Calculated properties

Crystal & Symmetry & Case & Theory & Remark & Result \\
\hline
Zr$_3$C$_2$S & P6$_3$/mmc, no. 194 & neutral zirconium vacancy (VZr) (3-fold site), 48-atom cell, from the pure elements & revTPSS & doubtful: it includes the strain energy of another functional's geometry & E$_f$ 5.29 eV \\
Ge2Si13C & Cm & neutral Si vacancy (site 2 of 13), 32-atom cell & GFN1-xTB (tight binding) & - & DOS within ~0.4 eV of E$_F$ 0.350 states/eV per atom \\
(100) IrFe$_3$ surface & Pmmn, no. 59 & 6.0 Å film & r2SCAN & doubtful & DOS within ~0.2 eV of E$_F$ 0.873 states/eV per atom \\
RhFe$_7$ & R$\bar{3}$m, no. 166 & neutral iron vacancy (VFe) (next to 11 Fe and 3 Rh), 32-atom cell & r2SCAN & - & mean outward relaxation of the nearest neighbours around the defect -0.036 Å; largest displacement magnitude among host-lattice atoms 0.115 Å \\
TiCoAl & Cmcm & - & mBEEF & - & DOS within ~0.2 eV of E$_F$ 0.600 states/eV per atom \\
(001) Ta$_3$Li$_2$N$_5$ surface & C2/m, no. 12 & 9.6 Å film & r2SCAN+D3(BJ) & - & DOS within ~0.2 eV of E$_F$ 0.175 states/eV per atom \\
(100) ordered Rb$_{0.8}$K$_{0.2}$F surface & I4/mmm, no. 139 & 5.9 Å film & PBEsol & - & valence band maximum below the vacuum level 5.24 eV \\
TaAlSi & P3212 & - & WC & - & DOS within ~0.2 eV of E$_F$ 0.428 states/eV per atom \\